Calculated properties

MgScRhZn in F-43m, Pd substituting for Rh, 1 in 8 | OFR2 (remark: doubtful: it includes the strain energy of another functional's geometry) | substitution energy: -0.27 eV
ScAg8(110) slab in #139, film 18.3 angstroms in thickness | DFT-PBEsol | density of states within about 0.2 eV of the Fermi level: 0.489 states/eV per atom
Sr2NbO4(100) slab in #139, film 10.0 angstroms in thickness | DFT-r2SCAN | calculated band gap: 0.00 eV
GeS2 in Pc, Si substituting for Ge (site 5 of 6), 1 in 12 | DFT (LDA) (remark: doubtful: it includes the strain energy of another functional's geometry) | substitution energy: -0.98 eV
CaPdIn2(001) slab in #63, film 3.9 angstroms in thickness | vdW-DF3-opt1 | density of states within about 0.2 eV of the Fermi level: 1.203 states/eV per atom
CuAsTe3 in #4, bismuth atom occupying an arsenic lattice site, 1-in-8 replacement | DFT (LDA) | calculated gap between filled and empty levels: 0.017 eV
Ag4Cu, film with its surfaces parallel to the (0001) planes, film thickness ~11 Å, {111}-oriented with respect to the parent cubic axes, Au in place of the outermost Ag | DFT-r2SCAN | density of states within about 0.2 eV of the Fermi level: 0.276 states/eV per atom
Hf2RuZn(110) slab in #123, film 6.8 angstroms in thickness | DFT-r2SCAN (remark: doubtful) | density of states within about 0.2 eV of the Fermi level: 0.681 states/eV per atom